{"formula": "Zn7TlAlGe7As16", "sg": "P-4", "xc": "HSE06 hybrid DFT", "calculated Eg [eV]": 0.61}
{"formula": "triclinic Bi3SnTa3WO16", "sg": "P-1", "xc": "HSE06 hybrid DFT", "calculated Eg [eV]": 2.59}
{"formula": "AgAl5S8", "sg": "P-42m", "xc": "HSE06 hybrid DFT", "calculated Eg [eV]": 2.93}
{"formula": "Mg8Zn3O11", "sg": "R-3m", "xc": "HSE06 hybrid DFT", "calculated Eg [eV]": 5.11}